Computed values

rhombohedral KCrSe₂ in #160; r2SCAN shifted to the HSE06 gap; n_⊥c (λ = 589 nm) 3.49; real part of the refractive index for E ∥ c at 589 nm 2.81
orthorhombic SrLaAuTe₂Se in #63; r2SCAN+rVV10 shifted to the HSE06 gap; refractive index for 589 nm light polarised parallel to the a-axis 3.50; refractive index along the b axis at 589 nm 3.54; real part of the refractive index for E ∥ c at 589 nm 3.40
K3Y(BO3)2 in Pnnm; r2SCAN shifted to the HSE06 gap; refractive index for 589 nm light polarised parallel to the a-axis 1.62; refractive index along the b axis at 589 nm 1.65; real part of the refractive index for E ∥ c at 589 nm 1.65
monoclinic C₁₀H₁₀FN₂O₂V in #15; r2SCAN+rVV10 shifted to the HSE06 gap; refractive index n for 589 nm light polarised at 18° to the c axis 1.74; refractive index along the b axis at 589 nm 1.87; 589 nm refractive index along an indicatrix axis inclined at 10° to a 1.88
alpha-selenium dioxide; r2SCAN+rVV10 shifted to the HSE06 gap; n_⊥c (λ = 589 nm) 2.00; real part of the refractive index for E ∥ c at 589 nm 2.10; vs expt.: refractive index 1.76 (at 589 nm, in the basal plane), refractive index 1.76 (at 589 nm)
monoclinic Rb₂Tl₂PbCl₆ in #12; r2SCAN+rVV10 shifted to the HSE06 gap; refractive index n for 589 nm light polarised at 33° to the c axis 1.87; 589 nm refractive index along an indicatrix axis inclined at 53° to a 1.91; refractive index along the b axis at 589 nm 1.91
monoclinic Cs₂Np₂ZrSe₆ in #12; r2SCAN+rVV10 shifted to the HSE06 gap; refractive index along the b axis at 589 nm 1.76; refractive index for 589 nm light polarised parallel to the a-axis 1.99; n(589 nm, E ⊥ ab) 2.37
monoclinic Rb₃Cr₂PuSe₆ in #12; r2SCAN+rVV10 shifted to the HSE06 gap; n(589 nm, E ⊥ ab) 2.48; refractive index along the b axis at 589 nm 3.11; refractive index for 589 nm light polarised parallel to the a-axis 3.12
monoclinic Na₂Rh₂US₆ in #12; r2SCAN shifted to the HSE06 gap; refractive index at 589 nm for light polarized nearly perpendicular to the ab plane 2.51; refractive index n at 11° from [010] (λ = 589 nm) 3.26; 589 nm refractive index along an indicatrix axis inclined at 11° to a 3.50
triclinic La₄Co₃RuO₁₂ in #2; r2SCAN+U shifted to the HSE06 gap; refractive index n for 589 nm light polarised at 24° to the c axis 2.44; refractive index n at 38° from [010] (λ = 589 nm) 2.65; 589 nm refractive index along an indicatrix axis inclined at 42° to a 2.87
monoclinic Rb₂Nd₂PaSe₆ in #12; r2SCAN+rVV10 shifted to the HSE06 gap; n(589 nm, E ⊥ ab) 2.15; refractive index along the b axis at 589 nm 2.55; refractive index for 589 nm light polarised parallel to the a-axis 2.55
monoclinic NaScB₂O₅ in #14; r2SCAN shifted to the HSE06 gap; refractive index n for 589 nm light polarised at 4° to the c axis 1.64; index of refraction at 589 nm approximately perpendicular to the bc-plane 1.69; refractive index along the b axis at 589 nm 1.72
monoclinic Cu₂HfS₃ in #11; r2SCAN+rVV10 shifted to the HSE06 gap; 589 nm refractive index along an indicatrix axis inclined at 33° to a 2.79; refractive index along the b axis at 589 nm 3.23; refractive index n for 589 nm light polarised at 41° to the c axis 3.44
monoclinic Ba₃Mo₂O₈ in #5; r2SCAN+U shifted to the HSE06 gap; refractive index n for 589 nm light polarised at 30° to the c axis 2.11; 589 nm refractive index along an indicatrix axis inclined at 56° to a 2.14; refractive index along the b axis at 589 nm 2.17
triclinic C₂₀H₃₀MnN₁₆O₄S₂ in #2; r2SCAN+rVV10 shifted to the HSE06 gap; refractive index at 589 nm for light polarized nearly perpendicular to the ab plane 1.59; refractive index n at 8° from [010] (λ = 589 nm) 1.63; 589 nm refractive index along an indicatrix axis inclined at 28° to a 1.80
CaPtO3 in R-3; r2SCAN shifted to the HSE06 gap; n_⊥c (λ = 589 nm) 2.39; real part of the refractive index for E ∥ c at 589 nm 2.19